MnFeCo in Fmm2, (100) surface, 6.8 Å film by PBE -> electronic density of states near the Fermi level (within about 0.2 eV) 1.272 states/eV per atom, DOS spin polarization near EF -2.53 %, highest spin moment of any atom 3.867 μB
rhombohedral cadmium tin arsenide in R-3m by optB88-vdW -> electronic density of states near the Fermi level (within about 0.2 eV) 0.579 states/eV per atom, average Fermi velocity 7.275 10⁵ m/s
orthorhombic PdNiGeSi in Pmn2_1, (100) facet, 5.1-Å-thick slab by PBE (remark: doubtful) -> electronic density of states near the Fermi level (within about 0.2 eV) 0.432 states/eV per atom
orthorhombic PtIrGeSi in Pmn2_1 by PBEsol -> electronic density of states near the Fermi level (within about 0.2 eV) 0.142 states/eV per atom
hexagonal TaSi in P6_3/mmc, (0001) facet, 14.8-Å-thick slab by PBEsol (remark: doubtful) -> electronic density of states near the Fermi level (within about 0.2 eV) 0.615 states/eV per atom
orthorhombic In2GaNAs2 in Imm2 by r2SCAN -> electronic density of states near the Fermi level (within about 0.2 eV) 0.080 states/eV per atom
tungsten disilicide, film with its surfaces parallel to the (001) planes, approximately 12 Å thick by SCAN -> electronic density of states near the Fermi level (within about 0.2 eV) 0.311 states/eV per atom
TiTaRu2 in Fm-3m, (110) surface, 4.4 Å film by PBE (remark: doubtful) -> electronic density of states near the Fermi level (within about 0.2 eV) 0.799 states/eV per atom
tetragonal MnFePtCo in P4mm by optB86b-vdW -> electronic density of states near the Fermi level (within about 0.2 eV) 0.840 states/eV per atom, DOS spin polarization near EF -38.77 %, highest spin moment of any atom 3.355 μB
orthorhombic TiIrSi2 in Pmn2_1, (100) facet, 5.9-Å-thick slab by r2SCAN -> electronic density of states near the Fermi level (within about 0.2 eV) 0.556 states/eV per atom
hexagonal Ge3C in P6_3mc, (11-20) facet, 5.5-Å-thick slab by PBEsol -> electronic density of states near the Fermi level (within about 0.2 eV) 0.433 states/eV per atom
rhombohedral iron platinum in R-3m by PBEsol -> electronic density of states near the Fermi level (within about 0.2 eV) 0.768 states/eV per atom, average Fermi velocity 4.408 10⁵ m/s, DOS spin polarization near EF -50.39 %, highest spin moment of any atom 2.842 μB; vs experimental value: FePt (CuAuI type, P4/mmm): ordered moment = 2.8 μB (for Fe, 300 K, atomically ordered)
tetragonal WGeSi in I4mm by PBE -> electronic density of states near the Fermi level (within about 0.2 eV) 0.147 states/eV per atom, average Fermi velocity 5.059 10⁵ m/s
orthorhombic PtPdGeSi in Pmn2_1, (100) facet, 5.4-Å-thick slab by LDA -> electronic density of states near the Fermi level (within about 0.2 eV) 0.447 states/eV per atom
TiPd2Ag in Pmmn by PBE -> electronic density of states near the Fermi level (within about 0.2 eV) 0.618 states/eV per atom
trigonal InGaNSb in P3m1 by RPBE+D3 -> electronic density of states near the Fermi level (within about 0.2 eV) 0.207 states/eV per atom, average Fermi velocity 4.395 10⁵ m/s
tetragonal In2AsBi in P4mm, two-dimensional (2D) nanosheet, 3-layer by r2SCAN -> electronic density of states near the Fermi level (within about 0.2 eV) 0.236 states/eV per atom
KFeSe2 in C2/c, (001) surface, 7.8 Å film by LDA (remark: not the ground state) -> electronic density of states near the Fermi level (within about 0.2 eV) 0.822 states/eV per atom, DOS spin polarization near EF -53.63 %, highest spin moment of any atom 2.162 μB
rock-salt InSe in Fm-3m by r2SCAN -> electronic density of states near the Fermi level (within about 0.2 eV) 0.496 states/eV per atom, average Fermi velocity 8.265 10⁵ m/s
Sr in Im-3m, (110) surface, 9.9 Å film by LDA (remark: doubtful) -> electronic density of states near the Fermi level (within about 0.2 eV) 1.019 states/eV per atom
monoclinic TiSnS4 in C2/m by r2SCAN -> electronic density of states near the Fermi level (within about 0.2 eV) 0.109 states/eV per atom
AuIn2Sb2 in P2/c, (001) surface, 5.7 Å film by r2SCAN -> electronic density of states near the Fermi level (within about 0.2 eV) 0.391 states/eV per atom
orthorhombic Sc2AlAs3 in Immm, (001) facet, 11.5-Å-thick slab by LDA (remark: doubtful) -> electronic density of states near the Fermi level (within about 0.2 eV) 0.106 states/eV per atom
TiNbGe2Si2 in C2 by PBEsol -> electronic density of states near the Fermi level (within about 0.2 eV) 0.275 states/eV per atom
trigonal AuNiPdSn in P3m1 by WC -> electronic density of states near the Fermi level (within about 0.2 eV) 0.506 states/eV per atom, average Fermi velocity 4.801 10⁵ m/s
rhodium metal, film with its surfaces parallel to the (110) planes, approximately 13 Å thick by PBEsol -> electronic density of states near the Fermi level (within about 0.2 eV) 1.482 states/eV per atom
cubic manganese metal in Fm-3m, (111) facet, 14.0-Å-thick slab by r2SCAN (remark: doubtful) -> electronic density of states near the Fermi level (within about 0.2 eV) 1.117 states/eV per atom
orthorhombic TaVN2 in Imm2, (100) facet, 4.3-Å-thick slab by PBE -> electronic density of states near the Fermi level (within about 0.2 eV) 1.089 states/eV per atom
hexagonal Mg2PtSi in P6_3/mmc by LDA -> electronic density of states near the Fermi level (within about 0.2 eV) 0.231 states/eV per atom
trigonal GeSi4C in P3m1 by PBE -> electronic density of states near the Fermi level (within about 0.2 eV) 0.120 states/eV per atom
HfTaS2Te2 in P2/m, sheet, 2 layers by PBE+D3(BJ) -> electronic density of states near the Fermi level (within about 0.2 eV) 0.523 states/eV per atom
S in Cmmm by PBE+D3(BJ) -> electronic density of states near the Fermi level (within about 0.2 eV) 0.437 states/eV per atom, average Fermi velocity 14.95 10⁵ m/s